Calculated properties

tetragonal Y3ZrRh4 (P4/mmm); DFT (r2SCAN); a-axis resistivity at 300 K: 17 μΩ·cm; ρc(300 K): 13 μΩ·cm
Ag2GaAlO4 (P-3m1); DFT (r2SCAN); 298 K rms displacement ⟨u_c²⟩^(1/2) of silver atoms: 0.064 Å; square root of the mean-square displacement (MSD) of Ag along an axis normal to c at 298 K: 0.089 Å; 298 K rms displacement ⟨u_c²⟩^(1/2) of gallium atoms: 0.072 Å; square root of the mean-square displacement (MSD) of Ga along an axis normal to c at 298 K: 0.060 Å; 298 K rms displacement ⟨u_c²⟩^(1/2) of aluminum atoms: 0.068 Å; square root of the mean-square displacement (MSD) of Al along an axis normal to c at 298 K: 0.062 Å